Computed values

According to PBE0-D3(BJ)/SMD//B3LYP-D4, the Si-N bond-breaking reaction in wet etching of silicon nitride (modeled as a Si(NH2)F2-NHSiH3 cluster) by aqueous OH⁻ with N(CH3)4⁺ (associative reaction path, 1 M etchant as a preformed complex, 3 added explicit waters) (remark: this method missed its lab check; the vibrations don't confirm a saddle) has a ΔG‡(TS1) vs. separated reactants (Si–O formation + H transfer, 25 °C) of 39.9 kJ/mol.
According to r2SCAN-D4/SMD//B3LYP-D4, the wet-etch step in which OH⁻ breaks the Ge-Ge bond of Ge(OH)-Ge at a corner of a ten-atom germanium cluster terminated by H (cluster model of the (111) Ge face), in aqueous solution (explicit solvation by 3 extra waters, 1 molar etchant, direct channel, not via an adduct) (remark: this method missed its lab check; the vibrations don't confirm a saddle) has a free energy ΔG at 25 °C of the first activated complex, in which Ge-O forms as Ge-Ge breaks, taking the separated reactants as zero of 70.0 kJ/mol.
According to r2SCAN-D4/SMD//B3LYP-D4, the aqueous oxidation of the Si-Ge bond of SiH2-Ge on an edge of a ten-atom cage cut from silicon and capped with H, as on a (100) face, with Si elsewhere (a cluster model of SiGe) by H2O2 (1 M etchant, +3 explicit H2O, multi-step oxidation) (remark: this method missed its lab check; in ωB97M-V/SMD it lies below a neighboring minimum, so is no barrier from that side) has a Gibbs activation energy ΔG‡ of TS1 measured from the separate reactants (2 H transfers with formation of the Si-O bond, 25 °C) of 77.7 kJ/mol.
According to LC-ωPBE-D3(BJ)/SMD//B3LYP-D4, the aqueous cleavage of the Ge-O bond of Ge(OH)-OGeOH (a cluster model of GeO) by F⁻ (3 further explicit waters, etchant at 1 mol/L, associative path) (remark: this method missed its lab check; no saddle was found, so a constrained structure stands in for it; in ωB97M-V/SMD it lies below a neighboring minimum, so is no barrier from that side) has a Gibbs free energy of the first transition state (Ge-O bond formation) relative to the separated reactants at 25 °C of 25.0 kJ/mol.
According to LC-ωPBE-D3(BJ)/SMD//B3LYP-D4, aqueous-phase rupture of the Si–O linkage by the OH⁻ ion in titanium silicate modeled as the cluster Si(OH)3-OTi(OH)3 (3 additional explicit water molecules, 1 M etchant, associative mechanism) (remark: this method missed its lab check; includes the metal's uptake of water; the metal may hold too few waters; forms with a further bridge, which can be much lower, were left out) has a ΔG‡(TS1) vs. separated reactants (Si–O formation + H transfer, 25 °C) of 10.4 kJ/mol.
According to r2SCAN-D4/SMD//B3LYP-D4, the aqueous cleavage of the Ge-O bond of GeH(SiH3)2-OH (a cluster model of SiGe) by HF with H3O⁺ (3 further explicit waters, etchant at 1 mol/L, its parts already together, associative path) (remark: this method missed its lab check) has a ΔG‡(TS1) vs. separated reactants (Ge–F formation + H transfer, 25 °C) of 16.1 kJ/mol, a Gibbs energy of the addition intermediate at 25 °C measured from the isolated reactants of 10.2 kJ/mol and a relative Gibbs energy of the post-reaction complex (25 °C, separated reactants as zero) of 8.6 kJ/mol.
At the ωB97M-V/SMD//B3LYP-D4 level, the aqueous cleavage of the Si-O bond of SiF3-OSiH3 (a cluster model of SiO2) by acid hydrolysis with H3O⁺ (2 further explicit waters, etchant at 1 mol/L, associative path) (remark: this method missed its lab check; the vibrations don't confirm a saddle; probably too high, as the hydronium must stay beside the bond) shows a Gibbs free energy of the first transition state (Si-O bond formation) relative to the separated reactants at 25 °C of 59.5 kJ/mol.
According to r2SCAN-D4/SMD//B3LYP-D4, the aqueous cleavage of the Si-Ge bond of SiH(GeH3)2-GeH3 (a cluster model of SiGe) by F⁻ with NH4⁺ (3 further explicit waters, etchant at 1 mol/L, its parts already together, associative path) (remark: this method missed its lab check; no saddle was found, so a constrained structure stands in for it; in ωB97M-V/SMD it lies below a neighboring minimum, so is no barrier from that side) has a Gibbs free energy of the first transition state (Si-F bond formation) relative to the separated reactants at 25 °C of 57.7 kJ/mol.
According to r2SCAN-D4/SMD//B3LYP-D4, the wet chemical oxidation of the Si-Si bond in silicon (cluster model SiF3-SiH(SiH3)2) by aqueous HO2⁻ (1 M etchant, +3 explicit H2O, multi-step oxidation) (remark: this method missed its lab check; no saddle was found, so a constrained structure stands in for it) has a Gibbs free energy of the first transition state (Si-O bond formation) relative to the separated reactants at 25 °C of 18.8 kJ/mol.
According to LC-ωPBE-D3(BJ)/SMD//B3LYP-D4, NH3-mediated Ge–Si bond hydrolysis in Ge(SiH3)2(OH)–SiH3 (SiGe cluster model) in water (3 additional explicit water molecules, 1 M etchant, associative mechanism) (remark: this method missed its lab check; in ωB97M-V/SMD it lies below a neighboring minimum, so is no barrier from that side) has a ΔG‡(TS1) vs. separated reactants (Ge–O formation + H transfer, 25 °C) of 40.5 kJ/mol.
According to LC-ωPBE-D3(BJ)/SMD//B3LYP-D4, the aqueous cleavage of the Sn-O bond of Sn(OH)3-OSn(OH)2CH3 (a cluster model of a tin-oxo resist) by HF with H3O⁺ (3 further explicit waters, etchant at 1 mol/L, its parts already together, a path on which the metal first binds the new group) (remark: this method missed its lab check; includes the metal's uptake of water; the metal may hold too few waters; forms with a further bridge, which can be much lower, were left out) has a ΔG‡(TS1) vs. separated reactants (Sn–F formation + H transfer, 25 °C) of -47.2 kJ/mol, a ΔG(separated reactants → intermediate) at 25 °C, with the bond still intact and a new ligand other than water on the metal of -117.0 kJ/mol, a Gibbs free energy of TS2 (Sn–O bond cleavage) relative to the separated reactants at 25 °C of -70.7 kJ/mol and a relative Gibbs energy of the post-reaction complex (25 °C, separated reactants as zero) of -98.0 kJ/mol.
According to LC-ωPBE-D3(BJ)/SMD//B3LYP-D4, Si–Ge bond oxidation by aqueous H2O2/HCl in the Si(GeH3)2(OH)-GeH3 cluster model of SiGe (stepwise oxidation mechanism, with 3 additional explicit waters, etchant as a preformed complex at 1 M) (remark: this method missed its lab check; in ωB97M-V/SMD it lies below a neighboring minimum, so is no barrier from that side) has a ΔG‡(TS1) vs. separated reactants (Si–O formation + H transfer, 25 °C) of 49.6 kJ/mol.